{"formula": "alpha-PtO2", "sg": "P-3m1", "case": "2D sheet, 2-layer-thick film", "xc": "PBE+D3(BJ)", "electron affinity [eV]": 5.45}
{"formula": "SiGe", "sg": "Pmm2", "case": "(010) surface, 21.8 Å film, hydrogen-capped", "xc": "DFT-LDA", "electron affinity [eV]": 3.53}
{"formula": "HfZrS2Se2", "sg": "Cm", "case": "sheet, 1 layer", "xc": "DFT-LDA", "remark": "doubtful", "electron affinity [eV]": 5.44}
{"formula": "diamond cubic Si", "sg": "Fd-3m", "case": "(110) surface, 5.8 Å film, hydrogen-capped", "xc": "DFT-LDA", "electron affinity [eV]": 3.57}